When the (0001) surface of SiGe (space group R-3m) (12.9 Å film, hydrogen-capped) is calculated with DFT-r2SCAN (remark: doubtful: it includes the strain energy of another functional's geometry), the E_surf with the bulk solid and H2 molecules as reference states is 0.285 J/m2.

When the 4H-Ge (0001) surface (slab thickness 6.6 Å, H-passivated) is calculated with MACE-MPA-0 (machine-learned potential), the E_surf with the bulk solid and H2 molecules as reference states is 0.300 J/m2.

We ran DFT-r2SCAN on the 2H-SiC (10-10) surface (space group P6_3mc, No. 186) (slab thickness 10.7 Å, H-passivated) and found that its E_surf with the bulk solid and H2 molecules as reference states is 0.008 J/m2.

We ran r2SCAN+rVV10 on the C (1 1 0) surface (space group Fd-3m, No. 227) (slab thickness 6.3 Å, H-passivated) (remark: doubtful: it includes the strain energy of another functional's geometry) and found that its E_surf with the bulk solid and H2 molecules as reference states is -0.581 J/m2.

We ran DFT (LDA) on the SnGe (0001) surface (space group R-3m, No. 166) (slab thickness 14.3 Å, H-passivated) (remark: doubtful: it includes the strain energy of another functional's geometry) and found that its E_surf with the bulk solid and H2 molecules as reference states is 0.314 J/m2.

When the Si (0 0 1) surface (slab thickness 20.4 Å, H-passivated) is calculated with DFT (LDA) (remark: doubtful: it includes the strain energy of another functional's geometry), the E_surf with the bulk solid and H2 molecules as reference states is 0.343 J/m2.

When the SnSi3 (1 0 0) surface (space group Pmma, No. 51) (slab thickness 4.0 Å, H-passivated) is calculated with DFT (LDA), the E_surf with the bulk solid and H2 molecules as reference states is 0.009 J/m2.

We ran PET-OMat-S (machine-learned potential) on the Ge3Sn (1 1 0) surface (space group C2/m, No. 12) (slab thickness 8.0 Å, H-passivated) and found that its E_surf with the bulk solid and H2 molecules as reference states is 0.351 J/m2.